Simulation summary

r2SCAN+rVV10 gives triclinic MnSnSe₄ in P1̄, no. 2 a lattice constant a of 3.724 Å, a lattice constant b of 6.444 Å, a lattice constant c of 6.921 Å, a density of 5.702 g/cm³, a mean distance to the nearest neighbour of 2.548 Å and a mean distance from Mn to its 6 nearest neighbours of 2.527 Å.

HSE06 predicts that monoclinic ZrTi₅C₆ (010) in C2/m, no. 12 (4.6 Å film) (remark: doubtful: it includes the strain energy of another functional's geometry) has a surface energy of 4.2 J/m2.

BEEF-vdW predicts that the (11-20) surface of In4AlN3P2 in R3m (5.5 Å film) has an ionization energy of 5.1 eV.

PET-MAD-S 1.6+D3(BJ) (machine-learned potential) predicts that an iodine-for-tellurium substitution (I_Te) (site 2 of 2) in monoclinic Zn₅STe₄ in Cm, no. 8 (1 in 12) has a substitution energy of 0.3 eV.

PBEsol gives tetragonal LaNiFeAl₂ in P4/nmm, no. 129 a lattice constant a of 4.213 Å, a lattice constant c of 9.667 Å, a density of 5.950 g/cm³, a mean distance to the nearest neighbour of 2.549 Å and a mean distance from Fe to its 4 nearest neighbours of 2.393 Å.

PET-OMat-S (machine-learned potential) predicts that monoclinic Zr₂CoGe (001) in P2₁/m, no. 11 (13.7 Å film) has a surface energy of 1.5 J/m2.

r2SCAN-L predicts that a vanadium-for-titanium substitution (site 2 of 3) in tetragonal Ti₄Mo₃Al₉ in P4/mmm, no. 123 (1 in 8) (remark: doubtful: it includes the strain energy of another functional's geometry) has a substitution energy of 0.4 eV.

LDA predicts that a neutral Sn vacancy in SnSi6 in C2/m (42-atom cell) (remark: doubtful: the moment doesn't fit the electron count, so bands are partly filled on this k-mesh) has a net spin moment of the cell of 1.172 μB and a largest spin moment on one atom of 0.126 μB.